At the HSE06 hybrid DFT level, the (100) surface of TiSi in Cmmm (12.6 Å film) shows a work function of 3.9 eV.
According to r2SCAN meta-GGA, a (001) slab of Ti4In2C (titanium indium carbide) in I4_1/amd, tetragonal (19.1 Å thin film) has a work function of 4.1 eV.
At the vdW-DF-C09 level, a (100) slab of Zr3Nb2N5 (zirconium niobium nitride) in C2/m, monoclinic (18.4 Å thin film) shows a work function of 4.2 eV.
At the DFT (PBEsol) level, a (100) slab of Ge2Si2C in Imm2, orthorhombic (5.4 Å thin film) (remark: doubtful: the cells may differ in a second way, such as a distortion that only some of them made, so their differences needn't come from the stated change) shows a work function of 4.7 eV.
According to r2SCAN+rVV10, a (10-11) slab of La6Al7 intermetallic in R-3m, rhombohedral (9.9 Å thin film) has a work function of 2.9 eV.
According to DFT-LDA, the (100) surface of CoNi3 in Imm2 (3.7 Å film) has a work function of 4.4 eV.
At the rVV10 level, an isolated sheet of ScHfTe4 (scandium hafnium telluride) in P2/m, monoclinic (2-layer stack) shows a work function of 5.5 eV.
According to mBEEF, an isolated sheet of TaS5 (tantalum sulfide) in P2_1/m, monoclinic (2-layer stack) (remark: doubtful) has a work function of 5.2 eV.
According to DFT (PBEsol), a (11-20) slab of Pt2AuCu intermetallic in P6_3/mmc, hexagonal (5.5 Å thin film) has a work function of 5.3 eV.
At the DFT (PBEsol) level, the (010) surface of IrPdSi2 in P21/m (8.8 Å film) shows a work function of 4.8 eV.
According to r2SCAN+rVV10, a (010) slab of La3FeAu intermetallic in C2/m, monoclinic (7.7 Å thin film) has a work function of 2.7 eV.
According to DFT-LDA, the (11-20) surface of VS in P-6m2 (9.3 Å film) has a work function of 4.2 eV.
At the HSE06 hybrid DFT level, a (11-20) slab of η-Ti3N2 (6.0 Å thin film) shows a work function of 3.0 eV.
At the HSE06 hybrid DFT level, the (010) surface of V2IrTe6 in C2/m (4.0 Å film) (remark: doubtful) shows a work function of 5.1 eV.
At the HSE06 hybrid DFT level, a (10-11) slab of Cu2HfP2 (copper hafnium phosphide) in P-3m1, trigonal (8.6 Å thin film) shows a work function of 5.5 eV.
According to r2SCAN meta-GGA, a (110) film of ZrNi2Ga (about 8 Å thick, with In for the outermost Ga) has a work function of 3.9 eV.
According to DFT (PBEsol), a (001) slab of LuNiAl2 intermetallic in Cmcm, orthorhombic (13.5 Å thin film) has a work function of 4.0 eV.
According to HSE06 hybrid DFT, a (110) slab of Pt2ZnSi2 (platinum zinc silicide) in C2/m, monoclinic (12.4 Å thin film) (remark: doubtful: the cells may differ in a second way, such as a distortion that only some of them made, so their differences needn't come from the stated change) has a work function of 4.7 eV.
At the BEEF-vdW level, a neutral F vacancy (V_F) (site 1 of 6) in a sheet of ZnBi2F12 (zinc bismuth fluoride) (30 atoms per supercell) (remark: doubtful) shows a work function of 8.6 eV.
At the optB88-vdW level, a (110) slab of AuZnGe (gold zinc germanide) in F-43m, cubic (10.7 Å thin film) shows a work function of 4.6 eV.
At the r2SCAN+rVV10 level, the (110) surface of Sc2Zr3Ni2 in C2/m (9.3 Å film) shows a work function of 3.7 eV.
At the HSE06 hybrid DFT level, a (110) slab of Mg4GaSn5 intermetallic in P4/mmm, tetragonal (9.4 Å thin film) shows a work function of 4.0 eV.
According to DFT-LDA, an isolated sheet of Hf2SeTe3 in Pm, monoclinic (2-layer stack) (remark: doubtful) has a work function of 5.1 eV.
According to TASK, a (100) slab of HfPt2Si2 (hafnium platinum silicide) in I4/mmm, tetragonal (3.9 Å thin film) has a work function of 4.5 eV.